* Ni4CuSe8 (F-43m), (001) surface plane, film 4.9 angstroms in thickness: vdW-DF3-opt2 electronic density of states near the Fermi level (within about 0.2 eV) 0.646 states/eV per atom
* PdGa3, thin film exposing the (100) face, ~8 Å thick, outermost Ga replaced by Si: hybrid DFT (HSE06) (remark: doubtful) electronic density of states near the Fermi level (within about 0.2 eV) 0.246 states/eV per atom
* Ti3Ge (Cmcm), (110) surface, 10.0 Å film: DFT (r2SCAN) electronic density of states near the Fermi level (within about 0.2 eV) 0.946 states/eV per atom
* LaPtAuSi2 (P4/nmm), (100) surface plane, film 6.5 angstroms in thickness: hybrid DFT (HSE06) electronic density of states near the Fermi level (within about 0.2 eV) 0.389 states/eV per atom